{"compound": "orthorhombic Ca2MgSbBi", "space_group": "Cmc21", "method": "PBEsol", "frequency of the lowest Γ-point optical mode (negative values denote imaginary frequencies) [cm-1]": 44.40}
{"compound": "orthorhombic Sn5Sr", "space_group": "Immm", "method": "PBEsol", "frequency of the lowest Γ-point optical mode (negative values denote imaginary frequencies) [cm-1]": 45.74}
{"compound": "tetragonal Zn5PdPt4", "space_group": "P4/mmm", "method": "PET-MAD-S 1.6 (machine-learned potential)", "frequency of the lowest Γ-point optical mode (negative values denote imaginary frequencies) [cm-1]": 45.52}
{"compound": "orthorhombic Ru5Ta2As", "space_group": "Pbam", "method": "PBEsol", "frequency of the lowest Γ-point optical mode (negative values denote imaginary frequencies) [cm-1]": 50.69}
{"compound": "hexagonal CuRh3", "space_group": "P-6m2", "method": "PET-MAD-S 1.6 (machine-learned potential)", "frequency of the lowest Γ-point optical mode (negative values denote imaginary frequencies) [cm-1]": 88.02}
{"compound": "tetragonal In8Mg", "space_group": "I4/mmm", "method": "PBEsol", "frequency of the lowest Γ-point optical mode (negative values denote imaginary frequencies) [cm-1]": 32.37}
{"compound": "orthorhombic Zn6Ni5Ir", "space_group": "Cmmm", "method": "PBEsol", "frequency of the lowest Γ-point optical mode (negative values denote imaginary frequencies) [cm-1]": 53.03}
{"compound": "In5As2Sb3", "space_group": "C2/m", "method": "PBEsol", "frequency of the lowest Γ-point optical mode (negative values denote imaginary frequencies) [cm-1]": 41.12}
{"compound": "tetragonal Ni4TiMg3", "space_group": "P4/mmm", "method": "PBEsol", "frequency of the lowest Γ-point optical mode (negative values denote imaginary frequencies) [cm-1]": 87.83}
{"compound": "monoclinic Ga3InAsSb3", "space_group": "Cm", "method": "PBEsol", "frequency of the lowest Γ-point optical mode (negative values denote imaginary frequencies) [cm-1]": 35.57}
{"compound": "tetragonal yttrium tantalate (YTaO4)", "space_group": "I41md", "method": "PBEsol", "frequency of the lowest Γ-point optical mode (negative values denote imaginary frequencies) [cm-1]": 70.51}
{"compound": "InAlSe2", "space_group": "R3m", "method": "r2SCAN", "frequency of the lowest Γ-point optical mode (negative values denote imaginary frequencies) [cm-1]": 21.96}
{"compound": "tetragonal Cu5Co2", "space_group": "I4/mmm", "method": "MEAM (force field)", "frequency of the lowest Γ-point optical mode (negative values denote imaginary frequencies) [cm-1]": 72.82}
{"compound": "PtCuAl3", "space_group": "P3m1", "method": "EAM (force field)", "remark": "doubtful: it relaxed to a cell whose proportions differ from the given one's by over 8%", "frequency of the lowest Γ-point optical mode (negative values denote imaginary frequencies) [cm-1]": 61.62}
{"compound": "monoclinic AgLa2F8", "space_group": "C2/m", "method": "PBEsol", "frequency of the lowest Γ-point optical mode (negative values denote imaginary frequencies) [cm-1]": 47.13}
{"compound": "tetragonal ordered W1.5Mo0.5Cr", "space_group": "P4/mmm", "method": "PBEsol", "frequency of the lowest Γ-point optical mode (negative values denote imaginary frequencies) [cm-1]": 91.80}
{"compound": "HgZn2Te3", "space_group": "Cc", "method": "Stillinger-Weber (force field)", "frequency of the lowest Γ-point optical mode (negative values denote imaginary frequencies) [cm-1]": 48.68}
{"compound": "tetragonal AlRh2Mo", "space_group": "P4/mmm", "method": "PBEsol", "frequency of the lowest Γ-point optical mode (negative values denote imaginary frequencies) [cm-1]": 144.6}
{"compound": "orthorhombic Ag3W5", "space_group": "Immm", "method": "PET-OMat-S (machine-learned potential)", "frequency of the lowest Γ-point optical mode (negative values denote imaginary frequencies) [cm-1]": 47.38}
{"compound": "Ti4TaAl5", "space_group": "P2/m", "method": "PBEsol", "frequency of the lowest Γ-point optical mode (negative values denote imaginary frequencies) [cm-1]": 88.57}
{"compound": "monoclinic Ga3AuHf3", "space_group": "C2/m", "method": "PET-OMat-S (machine-learned potential)", "frequency of the lowest Γ-point optical mode (negative values denote imaginary frequencies) [cm-1]": 48.58}
{"compound": "MgZrRhIn", "space_group": "F-43m", "method": "PBEsol", "frequency of the lowest Γ-point optical mode (negative values denote imaginary frequencies) [cm-1]": 144.2, "double refraction (ne − no)": 0.000}
{"compound": "orthorhombic Al5Co6Ti", "space_group": "Cmmm", "method": "MACE-MPA-0 (machine-learned potential)", "frequency of the lowest Γ-point optical mode (negative values denote imaginary frequencies) [cm-1]": 153.3}
{"compound": "MgZrAg", "space_group": "P4/nmm", "method": "PBEsol", "frequency of the lowest Γ-point optical mode (negative values denote imaginary frequencies) [cm-1]": 79.76}
{"compound": "tetragonal FeMnTi2", "space_group": "P4/mmm", "method": "r2SCAN", "remark": "doubtful", "frequency of the lowest Γ-point optical mode (negative values denote imaginary frequencies) [cm-1]": 172.3}
{"compound": "Y2Pt6Si", "space_group": "R-3m", "method": "PBEsol", "frequency of the lowest Γ-point optical mode (negative values denote imaginary frequencies) [cm-1]": 55.78}
{"compound": "rhombohedral Zn3Cd2STe4", "space_group": "R3m", "method": "PET-OMAD-S (machine-learned potential)", "frequency of the lowest Γ-point optical mode (negative values denote imaginary frequencies) [cm-1]": 19.46}
{"compound": "Nb2V2C3", "space_group": "C2/m", "method": "PET-OMat-S (machine-learned potential)", "frequency of the lowest Γ-point optical mode (negative values denote imaginary frequencies) [cm-1]": 178.2}
{"compound": "tetragonal Ni3Pt4Fe", "space_group": "I4/mmm", "method": "PBEsol", "frequency of the lowest Γ-point optical mode (negative values denote imaginary frequencies) [cm-1]": 84.41}
{"compound": "monoclinic ReSrO3", "space_group": "C2/m", "method": "PBEsol", "frequency of the lowest Γ-point optical mode (negative values denote imaginary frequencies) [cm-1]": 86.83}
{"compound": "orthorhombic IrLaGe2", "space_group": "Cmcm", "method": "PET-OMAD-S (machine-learned potential)", "frequency of the lowest Γ-point optical mode (negative values denote imaginary frequencies) [cm-1]": -35.79}
{"compound": "tetragonal SnPt7Sb2", "space_group": "I4/mmm", "method": "PET-OMat-S (machine-learned potential)", "frequency of the lowest Γ-point optical mode (negative values denote imaginary frequencies) [cm-1]": 45.88}